Computed values

the gas-phase abstraction IrH(PF3)4 + NH2 → Ir(PF3)4 + NH3 was studied in ωB97X-D3(BJ), where its Hirshfeld charge of Ir in the first product equals -0.24 e, its r(N–H) for the bond formed in the second product equals 1.01 Å, its N–H Mayer bond order in the second product (new bond) equals 1.00 and its Hirshfeld charge at the N center of the second product equals -0.33 e.